Calculated properties

bare SnO2(110) in the rutile structure, ordered monolayer of the phosphonic acid C11H25O4P (R-PO(OH)2 → RPO3H* + H*, R = 11-hydroxyundecyl, H* on a surface anion), packing density 4.66 molecules/nm², 2 per supercell by rev-vdW-DF2 (remark: not checked against measurements; sensitive to the slab's thickness; not every molecule is bonded to the surface; a proton has passed between the heads, so the equation gives their average form) => ΔE_rxn per molecule (vs uncoated surface + gas, negative if favourable) -3.53 eV, grafting energy per unit area from the vapour onto the ungrafted surface (negative = favourable) -16.5 eV/nm²
bare Ta(110) substrate, ordered monolayer of the phosphonic acid C18H39O3P (R-PO(OH)2 → RPO3* + H2, R = octadecyl), packing density 4.35 molecules/nm², 1 per supercell by BEEF-vdW on rev-vdW-DF2 geometries (remark: not checked against measurements) => ΔE_rxn per molecule (vs uncoated surface + gas, negative if favourable) -4.82 eV, substrate workfunction (WF) before SAM deposition 5.01 eV
bare tetragonal SrTiO3(001), SrO-ended, ordered monolayer of the thiol C6H6S (R-SH → RS* + H*, R = phenyl, H* on a surface anion), packing density 2.2 molecules/nm², 2 per supercell by BEEF-vdW on rev-vdW-DF2 geometries (remark: not checked against measurements) => ΔE_rxn per molecule (vs uncoated surface + gas, negative if favourable) -1.86 eV
bare Cu(111) substrate, ordered monolayer of the phosphonic acid C4H11O3P (R-PO(OH)2 → RPO3* + H2, R = butyl), packing density 5.21 molecules/nm², 2 per supercell by optB88-vdW on rev-vdW-DF2 geometries (remark: not checked against measurements; the molecules pull a cation off the surface, and may etch it) => ΔE_rxn per molecule (vs uncoated surface + gas, negative if favourable) -1.04 eV
adsorbate-free RuAl(110), ordered monolayer of the phosphonic acid C12H24F3O3P (R-PO(OH)2 → RPO3H* + ½ H2, R = 12,12,12-trifluorododecyl), packing density 3.99 molecules/nm², 1 per supercell by optB88-vdW on rev-vdW-DF2 geometries (remark: not checked against measurements; r2SCAN+rVV10's magnetism here may be an artefact) => ΔE_rxn per molecule (vs uncoated surface + gas, negative if favourable) -3.37 eV
bare TiN(100), ordered monolayer of the alkyne C12H5F17 (R-C≡CH → RCC* + ½ H2, R = 1H,1H,2H,2H-perfluorodecyl), 2.8 molecules per nm², 1 per cell by r2SCAN+rVV10 on rev-vdW-DF2 geometries (remark: not checked against measurements) => ΔE_rxn per molecule (vs uncoated surface + gas, negative if favourable) -1.28 eV, substrate workfunction (WF) before SAM deposition 2.79 eV
bare Ag(111) substrate, ordered monolayer of the thiol C6HF5S (R-SH → RS* + ½ H2, R = pentafluorophenyl), packing density 3.47 molecules/nm², 2 per supercell by rev-vdW-DF2 (remark: not checked against measurements; without the metal adatoms that real thiolates bind) => ΔE_rxn per molecule (vs uncoated surface + gas, negative if favourable) -1.01 eV, grafting energy per unit area from the vapour onto the ungrafted surface (negative = favourable) -3.5 eV/nm²